DFT results

GGA-PBEsol gives rhombohedral RbCs2SbF6 (space group R3) a V/N of 22 Å³ per atom.
PET-MAD-S 1.6 (machine-learned potential) predicts that rhombohedral GaIn3ScN5 (space group R3m) has a formation enthalpy of -0.5 eV/atom.